Formula  System  Theory  WBI of the Ge-F bond  Ge–O(H2O) WBI
[GeF2(H2O)] in water  trigonal pyramid, spin singlet  ωB97M-V/SMD//B3LYP-D4 with no outer waters  0.62  0.39